| compound | symmetry | system | method | remark | result |
|---|---|---|---|---|---|
| Co1 I2 O8 | R3̄, no. 148 | free-standing 2D crystal, 1 layer thick | rev-vdW-DF2 | - | E_vac − EF 8.08 eV |
| As2 Co1 Ni1 Si2 | R3m, no. 160 | (112̄0) facet, film 6.1 angstroms in thickness | PET-OMat-S (machine-learned potential) | - | E_surf 0.78 J m-2 |
| ordered Sc₀.₅Al₀.₅N | Cmmm, no. 65 | neutral vacancy on the N sublattice (VN) (next to 2 Al and 4 Sc), +1.6% biaxial strain in the (110) plane (cubic {100}), 32-atom supercell, referenced to the pure elements | PET-OMat-S (machine-learned potential) | - | formation energy 3.51 eV |
| CdHgBeTe₃ (cadmium mercury beryllium telluride) | P3m1, no. 156 | (112̄0) facet, film 8.9 angstroms in thickness | SevenNet-l3i5+D3(BJ) (machine-learned potential) | - | E_surf 0.26 J m-2 |
| Y-Hf-Co-Hg compound Y₃Hf₃CoHg₂ | Amm2, no. 38 | neutral Y-on-Hg antisite (YHg), supercell of 27 atoms | PBEsol | - | density of states N(E) averaged over approximately EF ± 0.4 eV 1.116 states/eV per atom |
| CsSeO4 | I41/amd | neutral Se vacancy, 24-atom cell, from the pure elements | PBEsol | doubtful | formation energy 0.26 eV |
| ordered HgSe₀.₅Te₀.₅ | Pmc2₁, no. 26 | (010) facet, film 7.7 angstroms in thickness | PBEsol | - | average nearest-neighbor distance ⟨dNN⟩ 2.674 Å; film thickness measured between the outermost atomic centers 5.577 Å; shortest interatomic contact 2.656 Å |
| Y3Ag2 | P4/mbm | (100) surface, 8.3 Å film | PBE | - | E_surf 1.02 J m-2 |
| ordered In₀.₅Ga₀.₅O | - | Cd dopant on an In site (CdIn) in a sheet, doped with 25% cadmium | r2SCAN+D3(BJ) | doubtful | total spin magnetic moment of the cell 0.125 Bohr magnetons; maximum local spin moment 0.039 Bohr magnetons |
| Al3 As2 Sb1 | P3m1, no. 156 | neutral As-on-Sb antisite (AsSb), vs. pure elements, 54 atoms/cell | WC | doubtful: it includes the strain energy of another functional's geometry | formation energy -0.89 eV |
| Hf-Rh compound HfRh₃ | Pm3̄m, no. 221 | Ta dopant on a Hf site (TaHf), 1 out of 8 | r2SCAN | - | a-axis length 3.907 Å; average distance from the impurity site to the 12 nearest atoms 2.735 Å; change in cell volume per atom -0.427 % |
| ordered In₀.₇₅Ga₀.₂₅Sb | P4̄3m, no. 215 | - | PET-OMAD-S (machine-learned potential) | - | mean atomic volume 33.0 Å^3/atom |
| InGaAlAs3 | Imm2 | (010) surface, 6.2 Å film | HSE06@PBE | - | calculated minimum direct energy gap 1.450 eV |
| CdZnSSe | P3m1 | Sb substituting for Se (next to 1 Cd and 3 Zn), 1 in 8 | r2SCAN | doubtful: it includes the strain energy of another functional's geometry | substitution energy 2.44 eV |
| Ta₂N (tantalum nitride) | P3̄m1, no. 164 | (101̄0) facet, film 5.4 angstroms in thickness | r2SCAN | - | E_vac − EF 4.16 eV |
| β-cristobalite SiO₂ | I4̄2d, no. 122 | Al dopant on a Si site (AlSi), +1% (001) epitaxial strain, dopant fraction 1/8 | PBE | - | a-axis length 5.092 Å; length of lattice vector c 7.569 Å; average distance from the impurity site to the 4 nearest atoms 1.740 Å; change in cell volume per atom 3.179 % |
| ordered MgS₀.₅Se₀.₅ | P3m1, no. 156 | (112̄0) facet, film 6.2 angstroms in thickness | PBEsol | - | ionisation energy 5.84 eV |
| ordered W₀.₂₅Mo₀.₇₅Te₂ | Pmm2, no. 25 | - | PW91 | doubtful | electron effective mass 0.49 mₑ |
| Ta₃Nb₂VC₃ (tantalum niobium vanadium carbide) | P3m1, no. 156 | Ti dopant on a Nb site (Ti_Nb) (site 1 of 2), 1 out of 8 | r2SCAN | - | substitution energy -0.29 eV |
| SnSi4C5 | R3m | - | PBEsol | - | a-axis length 3.173 Å; length of lattice vector c 39.21 Å |
| TiNbGe2Si2 | C2 | (100) surface, 8.6 Å film | PBE | - | average nearest-neighbor distance ⟨dNN⟩ 2.556 Å; film thickness measured between the outermost atomic centers 6.861 Å; shortest interatomic contact 2.430 Å |
| GeBiSb3Te7 | P3m1 | - | rev-vdW-DF2 | - | a-axis length 4.325 Å; length of lattice vector c 23.75 Å |
| MgGeTi2O6 | - | sheet | PBE | doubtful: it includes the strain energy of another functional's geometry | mixing enthalpy ΔH_mix with respect to GeTiO₃ and MgTiO₃ in the same 2D structure -33.05 meV atom⁻¹ |
| InAl₂N₃ (indium aluminum nitride) | Cm, no. 8 | - | PET-OMAD-S+D3(BJ) (machine-learned potential) | - | mean atomic volume 11.8 Å^3/atom |
| Mo3B2 | P4/mbm | P substituting for B, 1 in 12 | r2SCAN | - | density of states N(E) averaged over approximately EF ± 0.4 eV 0.524 states/eV per atom |
| Mo1 S1 Te1 | - | neutral vacancy on the Mo sublattice (VMo) in a sheet, +1% in-plane biaxial strain, 36-atom supercell, referenced to the pure elements | PET-OMat-S (machine-learned potential) | - | formation energy 3.82 eV |
| Nb-W compound NbW₂ | Fmmm, no. 69 | (010) facet, film 4.6 angstroms in thickness | PBE | - | calculated band-gap energy 0.00 eV |
| As2 Ga1 In3 P2 | Pm, no. 6 | neutral vacancy on the As sublattice (VAs) (next to 1 Ga and 3 In), vs. pure elements, 32 atoms/cell | PBEsol | - | formation energy 1.79 eV |
| Cl2 Cu2 P2 W1 | Fmm2, no. 42 | free-standing 2D crystal, 3L | r2SCAN+D3(BJ) | - | average nearest-neighbor distance ⟨dNN⟩ 2.265 Å; height difference Δz between the highest and lowest atoms 13.17 Å; mean spacing of neighbouring layers 5.204 Å |
| beta-MoGe₂ | I4/mmm, no. 139 | Ga dopant on a Ge site (GaGe), 1 out of 18 | PBEsol | - | density of states N(E) averaged over approximately EF ± 0.4 eV 0.285 states/eV per atom |
| CaHgGeSb2 | P-6m2 | Sc substituting for Ca, 12.5% Sc | r2SCAN | doubtful: the cells may differ in a second way, such as a distortion that only some of them made, so their differences needn't come from the stated change | density of states N(E) averaged over approximately EF ± 0.4 eV 0.397 states/eV per atom |
| Au-Cu-Sn compound AuCuSn₂ | P3m1, no. 156 | - | LAK | - | formation energy from the elements 0.04 eV/atom |